Computed values

A C atom (bonded to H and 2 C; one of 4 alike) of intact adsorbed MgCp2 on bare Si(100), with buckled dimers (p(2×2)) (coverage 0.85 per nm²) was studied in HSE06 ΔSCF on r²SCAN+rVV10 geometries (remark: its lab check passed, but had no case like this; partly dissociated, with a bond stretched by over 18%; less sure, as electrons probably drifted into a level that the hole pulls down), where its core-level C 1s binding energy (from the vacuum level of the adsorbate-free surface, calibrated to one measured line) equals 289.45 eV.
Within HSE06 at r²SCAN's lattice, P incorporated on the Hf sublattice in monoclinic HfO2 (P21/c) (charge +1, C1 symmetry, local vibrational mode: the 3rd highest of 4, mainly a stretch of O-P) (remark: its lab check passed, but had no case like this) is found to have a harmonic wavenumber of 970 cm-1.
An H atom (neighbours Zn at 1.66 Å (which has 3 O), Zn at 1.72 Å (3 O); nearest O at 2.69 and 2.71 Å) at an O vacancy holding one H (charge 0; as H on metal; the missing O was bonded to 5 Zn; nearest metals Zn at 2.0 Å, Zn at 2.2 Å, Zn at 2.2 Å, Zn at 2.4 Å and Zn at 2.4 Å) in amorphous Ga-Zn oxide (Ga:Zn = 1:5) was studied in HSE06 on r²SCAN geometries (remark: a learned potential made the glass; it may ionize in a larger cell; this form is never the stable one in HSE06), where its net s spin on the atom (in its PAW sphere) equals 0.011 electrons.
Within r²SCAN ΔSCF on r²SCAN+rVV10 geometries, a C atom (in C2H6N; bonded to 3 H and N; one of 2 alike) of reacted W(NtBu)2(NMe2)2 (split into C10H24N3W (on Ru) and C2H6N (on Ru)) on clean Ru(0001) (coverage 0.63 per nm²) (remark: not checked against measurements; other products may be lower) is found to have a core-level C 1s binding-energy shift (relative to C bonded to 3 H and N in gaseous W(NtBu)2(NMe2)2, after adding the adsorbate-free surface's work function) of -0.78 eV, an initial-state part of the C 1s shift (relative to C bonded to 3 H and N in gaseous W(NtBu)2(NMe2)2, after adding the adsorbate-free surface's work function) of 1.77 eV and a final-state (screening) part of the C 1s shift (relative to C bonded to 3 H and N in gaseous W(NtBu)2(NMe2)2, after adding the adsorbate-free surface's work function) of -2.55 eV.
Within harmonic transition-state theory on rev-vdW-DF2, the reaction IrCl3* + Si* → IrCl2* + SiCl* on Si-terminated IrSi(011) (axes b < a < c) (remark: this method missed its lab check on barriers; the surface itself rearranges; a lower path, on which other bonds change too, may exist; the path may not begin at the reactant's pose) is found to have a log10 of the backward rate constant in s⁻¹ (300 °C, per site at unit coverages) of 3.1.
The reaction O-H* + HfCl4 → O-HfCl3* + HCl at a full inhibitor layer of butanoic acid (bound by nPrCOOH + OH* → C4H7O2* + H2O; 3.4 per nm²) on non-crystalline SiO2 with 4.1 surface OH groups per square nanometer (1.45 nm² cell, gas at 10 Pa) was studied in transition-state theory on rev-vdW-DF2//r²SCAN+rVV10 (remark: not checked against measurements; from a constrained structure, not a true saddle; one patch of a glass that a learned potential made; the slab has a lower form; with estimated vibrations), where its log10 of the net rate per site in s⁻¹, ignoring competing reactions (150 °C) equals -10.4, its log10 of the net rate per site in s⁻¹, ignoring competing reactions (250 °C) equals -6.7 and its log10 of the net rate per site in s⁻¹, ignoring competing reactions (350 °C) equals -5.7.
Nb at an Ta site in a-Ta2N (mean over sites) was studied in r²SCAN (remark: not checked against measurements; a learned potential made the glass), where its substitution energy (against bulk Nb and bulk Ta) equals -0.09 eV.
gaseous CFBrI2⁻ (doublet, anion of: bromofluorodiiodomethane) was studied in ωB97X-D3(BJ), where its Hirshfeld spin population on the F atom equals 0.02, its Hirshfeld spin population on the Br atom equals 0.09, its lowest Hirshfeld spin population on one I atom equals 0.16 and its highest Hirshfeld spin population on one I atom equals 0.43.
the aqueous cleavage of the Si-C bond of Si(OH)3-CH2SiH3 (a cluster model of SiC or SiCO) by water (helped by ethylenediamine) (3 further explicit waters, etchant at 1 mol/L, associative path) was studied in r²SCAN-D4/SMD//B3LYP-D4 (remark: this method missed its lab check), where its Gibbs energy barrier at 25 °C (largest rise from the reactants or any minimum reached first) equals 110.6 kJ/mol and its log10 of the Eyring rate per bond in s⁻¹ (25 °C, 1 mol/L of etchant) equals -6.6.
Within r²SCAN+rVV10, rs-ZnO with 75 cation% Mg (stress-free, one quasi-random Mg36Zn12O48 cell) is found to have a mean Bader charge of Mg of 1.74 e, a mean Bader charge of Zn of 1.31 e and a mean Bader charge of O of -1.64 e.
Within r²SCAN+rVV10, tetrakis(dimethylamido)hafnium adsorbed on a full inhibitor layer of dichlorodimethylsilane (bound by SiMe2Cl2 + H* → SiC2H6Cl* + HCl; 2.6 per nm²), less one molecule per cell, on amorphous Si3N4 with 4.3 NH2 and 4.3 NH per nm² (1.16 nm² cell) (remark: one patch of a glass that a learned potential made; the slab has a lower form) is found to have a shortest distance from the molecule's N to the surface's H of 2.31 Å, a height of the precursor's Hf above the undisturbed layer's top heavy atom of 2.0 Å and a net Bader charge of the adsorbed molecule of 0.01 e.
Within r²SCAN+rVV10, Ce:Hf0.5Zr0.5O2 in the non-polar Pbcn phase, 6.25% Ce on cation sites (clamped to the polar phase's (001) plane at 0% biaxial strain, in its own lowest orientation, one quasi-random Hf15Zr15Ce2O64 cell) (remark: not checked against measurements) is found to have a shortest edge of the pseudocubic cell of 5.067 Å, a middle edge of the pseudocubic cell of 5.270 Å and a longest edge of the pseudocubic cell of 5.601 Å.
the gas-phase reaction SeCl(OiPr) → SeCl + OiPr was studied in a collision-limit estimate on PBE0-D3(BJ) (remark: not checked against measurements), where its log10 of an upper bound on the high-pressure rate constant in s⁻¹ (200 °C) equals -6.6, its log10 of an upper bound on the high-pressure rate constant in s⁻¹ (300 °C) equals -2.2 and its log10 of an upper bound on the high-pressure rate constant in s⁻¹ (400 °C) equals 0.8.
Within HSE06, a Hf atom (bonded to 6 O at 2.01 to 2.14 Å; 1.6 Å into the orthorhombic HfO2 from the interface) in a stack of o-HfO2(100) on a-Al2O3 (remark: one small model of the interface) is found to have an intrinsic-atomic-orbital (IAO) charge of Hf (ground state) of 1.52 e.
Within r²SCAN, silver impurity at the Σ5 (210)[001] symmetric tilt boundary in fcc rhodium (substituting for Rh, 6.19 solute atoms per nm²) is found to have a shortest Ag-Rh distance of 2.81 Å, a Bader charge of the Ag solute of 0.07 e and an expansion normal to the boundary, relative to the clean one of 0.18 Å.
an H interstitial at the Σ3 (112)[1-10] symmetric tilt grain boundary of CsCl-type NiAl (1.24 solute atoms per nm²) was studied in RPBE (remark: not checked against measurements), where its segregation energy from the same sort of site in bulk NiAl (negative if bound) (most stable site) equals -0.33 eV.